Calculated properties

β-MoSi2 (P6222), interstitial Au / hybrid DFT (HSE06) / minimum Au–Si interatomic distance in charge state +1: 2.20 Å / minimum Au–Si interatomic distance in charge state -1: 2.21 Å